We ran r2SCAN+U on ZnNiO(AsO4) (Pnma, No. 62) and found that its local magnetic moment on Ni is 1.10 Bohr magnetons.

When Na2Lu(CO3)2F (C2/c) is calculated with r2SCAN shifted to the HSE06 gap, the principal refractive index at 589 nm (axis inclined 32° to c) is 1.55, the real part of the refractive index for E ∥ b at 589 nm is 1.60 and the refractive index n at 35° from [100] (λ = 589 nm) is 1.62.

When TaNbP (Pnma, No. 62) is calculated with r²SCAN, the Ta 5d partial density of states at the Fermi level per eV per Ta atom is 0.54, the Nb 4d partial density of states at the Fermi level per eV per Nb atom is 0.75 and the P 3p partial density of states at the Fermi level per eV per P atom is 0.089.

When LaYPt4In2 (P-6m2, No. 187) is calculated with r²SCAN, the ρλ figure of merit along the worst transport axis is 22.6 ×10⁻¹⁶ Ω m².

We ran r2SCAN+rVV10 on MgAuBi (F-43m, No. 216) and found that its reflectance trough wavelength is 700 nm and its dip reflectivity R_dip is 42 %.

When PbRhIO6 (P312, No. 149) is calculated with r²SCAN, the average volume per atom is 14.2 Å3/atom.

We ran r²SCAN on FeCo2CuN (P4/mmm, No. 123) and found that its local magnetic moment on Fe is 2.57 Bohr magnetons, its local magnetic moment on Co is 1.49 Bohr magnetons, its local magnetic moment on Cu is 0.05 Bohr magnetons and its local magnetic moment on N is 0.09 Bohr magnetons.

When Ca3Mg7Pt4 (C2/m, No. 12) is calculated with r²SCAN, the ΔE_f is -0.71 eV per atom.